Computed values

| Formula | Symmetry | observed | Theory | Result |
|---|---|---|---|---|
| In₂B₂As₃Sb | P1, No. 1 | - | PBEsol | optical reflectance for 589 nm light 42.42 %; real refractive index (589 nm) 4.257; extinction coefficient k at 589 nm 1.392; real refractive index (193 nm) 1.141; extinction coefficient k at 193 nm 2.517 |
| FeAl₆ | Cmcm, No. 63 | - | LAK | optical reflectance for 589 nm light 60.57 %; real refractive index (589 nm) 4.556; extinction coefficient k at 589 nm 3.918; real refractive index (193 nm) 0.638; extinction coefficient k at 193 nm 2.702 |
| VSe | Pnma, No. 62 | - | PBEsol | optical reflectance for 589 nm light 49.85 %; real refractive index (589 nm) 3.520; real refractive index (193 nm) 1.712; extinction coefficient k at 193 nm 2.428 |
| MgCd₃Te₄ | Pm-3m, No. 221 | - | r2SCAN | optical reflectance for 589 nm light 35.92 %; real refractive index (589 nm) 3.912; extinction coefficient k at 589 nm 0.538; real refractive index (193 nm) 1.639; extinction coefficient k at 193 nm 1.857 |
| Ba2LiAg3In3Ge | P-4m2 | - | r2SCAN | optical reflectance for 589 nm light 63.93 %; real refractive index (589 nm) 1.676; extinction coefficient k at 589 nm 3.381; real refractive index (193 nm) 0.866; extinction coefficient k at 193 nm 1.624 |
| SnS2 | Pa-3 | SnS2 (P-3m1): refractive index = 2.16 (at 589 nm, least principal value) | TPSS | optical reflectance for 589 nm light 42.08 %; real refractive index (589 nm) 3.410; extinction coefficient k at 589 nm 2.025; real refractive index (193 nm) 1.529; extinction coefficient k at 193 nm 2.028 |
| cubic ZrN | - | - | r2SCAN | optical reflectance for 589 nm light 94.56 %; real refractive index (589 nm) 0.169; extinction coefficient k at 589 nm 3.322; real refractive index (193 nm) 2.592; extinction coefficient k at 193 nm 1.432 |
| Ti2NbSi2 | P4/mbm | - | r2SCAN | optical reflectance for 589 nm light 50.07 %; real refractive index (589 nm) 3.433; extinction coefficient k at 589 nm 2.802; real refractive index (193 nm) 2.018; extinction coefficient k at 193 nm 2.492 |